Crystal; System; Method; Remark; kB T² d ln k/dT for the reaction from the adsorbed state at 250 °C [eV]; log10 A (s⁻¹), reaction from the adsorbed state, 250 °C; log10 of the rate constant from the adsorbed state in s⁻¹ at 250 °C; Base-10 logarithm of the reactive sticking coefficient, 250 °C
amorphous InGaZnO4 surface with an OH density of 6.9 nm⁻²; "reaction O-H* + HfCl4 → O-HfCl3* + HCl at a full inhibitor layer of butanethiol (bound by BuSH + OH* → C4H9S* + H2O; 5.2 per nm²), less one molecule per cell,, surface cell area 1.16 nm², p = 10 Pa"; transition-state theory on r2SCAN+rVV10; "not checked against measurements; from a constrained structure, not a true saddle; one patch of a glass that a learned potential made; the slab has a lower form; the true top may be higher; with estimated vibrations"; 0.60; 13.1; 7.3; -2.3